DFT results

| crystal | symmetry | case | theory | remark | result |
|---|---|---|---|---|---|
| La4Ag2O | I4/mmm | - | MACE-MPA-0 (machine-learned potential) | - | average volume per atom 28 Å³ per atom |
| HfRu2Sb2 | I4/mmm | - | r²SCAN | - | theoretical bandgap energy 0.0 eV |
| tetragonal Bi₂OS₂ | P4/nmm | - | HSE06+D3 | without LO-TO splitting | highest Γ-point phonon frequency 497 cm^-1 |
| trigonal HfNbO₆W | P312 | - | PET-OMat-S (machine-learned potential) | - | lowest zone-center optical phonon frequency (negative if imaginary) 51.59 cm^-1 |
| orthorhombic AsGa₂In₂Sb₃ | Pmm2 | - | r²SCAN | - | formation enthalpy -0.2 eV atom⁻¹ |
| tetragonal Ni₂YZn₄ | I4/mmm | - | AM05 | - | formation enthalpy -0.3 eV atom⁻¹ |
| rhombohedral CsI₆In₂La | R3 | biaxially strained by +1.6% in the (0001) plane | r²SCAN | without LO-TO splitting | highest Γ-point phonon frequency 124 cm^-1 |
| rhombohedral Co₃PtSi₄ | R3 | - | PBEsol | - | density of states N(E) averaged over approximately EF ± 0.2 eV 0.440 states/eV per atom; shear modulus (VRH average) 87.29 GPa; isotropic Young's modulus in the Voigt–Reuss–Hill (VRH) scheme 232.8 GPa; C11 350.1 GPa; C12 171.8 GPa; C13 169.1 GPa |
| rhombohedral PRbSn | R3m | - | MACE-MPA-0 (machine-learned potential) | - | formation enthalpy -0.4 eV atom⁻¹ |
| tetragonal CoGaPtTi | I-4m2 | - | MACE-MPA-0 (machine-learned potential) | - | formation enthalpy -0.7 eV atom⁻¹ |
| cubic CoMg | Pm-3m | - | LAK | - | formation enthalpy 0.3 eV atom⁻¹ |
| PbAg2Se2 | P-3m1 | - | r²SCAN | - | electron band mass 0.15 m0 |
| tetragonal HgMgTe₄Zn₂ | I-42m | - | r²SCAN | - | static dielectric constant 12 |
| tetragonal Al₃PdSr | I4mm | - | r²SCAN | - | lowest zone-center optical phonon frequency (negative if imaginary) 106.1 cm^-1 |
| orthorhombic Li₅Mn | Cmmm | at the lattice parameters of MnPt₅ | MS-B86bl | - | density of states N(E) averaged over approximately EF ± 0.2 eV 0.523 states/eV per atom; spin polarization ratio near the Fermi energy -24.91 %; maximum atom-resolved spin moment 4.137 μB |
| monoclinic GeIn₂S₆Si | Cm | - | rVV10 | - | compression modulus 34 GPa |
| ZnHgWO4 | Cc | - | r2SCAN+rVV10 | - | hole effective mass (harmonic mean over directions) 0.719 m0; mixing energy relative to Zn₂WO₄ and Hg₂WO₄ in the C2/c structure -102.5 meV/atom |
| orthorhombic Au₂Br₆Ra | Immm | at the lattice parameters of RaAu₂Cl₆ | PBEsol | - | lowest zone-center optical phonon frequency (negative if imaginary) -42.68 cm^-1 |
| tetragonal NaO₂Tb | I4₁/amd | (001) biaxial strain, ε∥ = +1%, ε⊥ = 0 | HISS | - | magnetic moment per atom 1.5 Bohr magnetons per atom |
| cubic Ba₂IrO₆Zn | Fm-3m | biaxially strained by +1% in the (001) plane | PET-OMat-S (machine-learned potential) | not the ground state | strain energy 1.281 meV/atom; average in-plane normal stress (+ tensile, − compressive) 1.444 GPa |
| tetragonal BaGa₂MgZn | I-4m2 | [110] axis strained uniaxially by -1% | HSE06 | - | density of states N(E) averaged over approximately EF ± 0.2 eV 0.387 states/eV per atom; strain energy 0.378 meV/atom; uniaxial tensile stress (negative in compression) -0.594 GPa |
| 1T-S₂Ti | P-3m1 | +2% [11-20] uniaxial strain, lateral dimensions fixed | r2SCAN+D3(BJ) | - | mean distance to the closest neighbouring atom 2.413 Å; shortest bond length from Ti to its first coordination sphere 2.413 Å; first-shell Ti bond distance (max.) 2.430 Å |
| rhombohedral IrPt | R-3m | - | TM | - | average volume per atom 15 Å³ per atom |
| tetragonal Ge₇Pb | I-42m | - | BEEF-vdW | - | average volume per atom 27 Å³ per atom |
| monoclinic CaCs₂SSe₃Zn₂ | Cm | - | PET-OMat-S (machine-learned potential) | - | lowest zone-center optical phonon frequency (negative if imaginary) 43.10 cm^-1 |
| rhombohedral AgIrS₂ | R-3m | - | PBEsol | doubtful | ε∞ (isotropic average) 12.81; mean long-wavelength refractive index 3.579 |
| ZrNbAs | P4/nmm | - | PET-OMAD-S (machine-learned potential) | doubtful: the cell is unstable against strain in DFT | C44 53.03 GPa; Poisson's ratio (Hill) 0.377 |
| CsYBiH | P3m1 | - | HSE06 | doubtful | electron band mass 1.74 m0 |
| hexagonal Al₆NiZn₂ | P-62m | - | PBEsol | - | compression modulus 88 GPa |
| orthorhombic Al₂ScSr | Amm2 | - | HSE06 | - | formation enthalpy -0.2 eV atom⁻¹ |
| tetragonal GaMg₂Ti | P4/mmm | - | HSE06 | - | theoretical bandgap energy 0.0 eV |
| orthorhombic HfO₅W | Amm2 | - | r²SCAN | doubtful: the gap is so narrow that the bands may be inverted | hole effective mass (harmonic mean over directions) 2.843 m0 |